r2SCAN meta-GGA gives NaBrF₆ (space group R3̄) an energy above the ground-state hull of 0.0 meV/atom, a cohesive energy (E_coh) of 2.46 eV atom⁻¹ and a density of 3.11 g/cc.